compound & system & method & remark & result & lab value \\
\hline
hexagonal GaN & Sb at the Ga position, defect charge +2, conc. 1E20 cm-3, w/o free-carrier scattering, directional avg. & PBEsol (partly with r²SCAN force constants) + T-matrix and Boltzmann transport & the same calculation in r2SCAN missed its lab check on dopants that give free carriers; the defect's scattering is probably a little low & κL at 200 K 216 W/(m K); κL at 400 K 108 W/(m K); κL at 600 K 73.7 W/(m K) & - \\
beta-Si₃N₄ & isotropic average & HSE06 (partly with r²SCAN force constants) + Boltzmann transport (3- and 4-phonon and isotope scattering) & the same calculation in r2SCAN missed its lab check; this method makes the pure crystal's conductivity far too high & κL at 200 K 385 W/(m K); κL at 300 K 204 W/(m K); κL at 400 K 135 W/(m K); κL at 600 K 80.1 W/(m K) & thermal conductivity = 20 W/(m K) (ceramic, 300 to 1260 K, hot-pressed, mean over range) \\
3C-SiC & Cl interstitial defect, charge state +1, free-carrier scattering neglected, defect concentration 1 × 10²⁰ cm⁻³ & PBEsol (partly with r²SCAN force constants) + T-matrix and Boltzmann transport & the same calculation in r2SCAN missed its lab check on dopants that give free carriers; the defect's scattering is probably a little low; may not be converged in the phonon mesh; from a small supercell, whose images affect the defect strongly & κL at 200 K 329 W/(m K); κL at 400 K 168 W/(m K); κL at 600 K 118 W/(m K) & - \\
zinc-blende AlAs & Ta at the Al position, 1×10^20 uncharged defects per cm³, each with 2 unpaired electrons & HSE06 (partly with r²SCAN force constants) + T-matrix and Boltzmann transport & the same calculation in r2SCAN missed its lab check; leaves out scattering by the defect's spin or reorientation & κL at 200 K 40.1 W/(m K); κL at 400 K 25.0 W/(m K); κL at 600 K 18.5 W/(m K) & - \\